DFT results

According to DFT (r2SCAN), orthorhombic TiTa2V2B6 [Cmmm] has a bulk modulus B0 of 284 GPa.
At the DFT (r2SCAN) level, trigonal TiVP2 [P-3m1] shows a real dielectric function ε1(633 nm) of 2.6 and an imaginary part of the dielectric constant at a wavelength of 633 nm of 17.
According to r²SCAN+rVV10, rhombohedral CsTlBr3 [R-3] has a linear pressure coefficient of Eg of -114 meV/GPa, a theoretical dE_g/d ln V of 2.10 eV, a theoretical direct-gap volume deformation potential aV of 1.97 eV and a K of 18.5 GPa.
According to r²SCAN+U, Tl2SrFe3F12 [C2/m] has a formation energy from the elements of -2.75 eV per atom.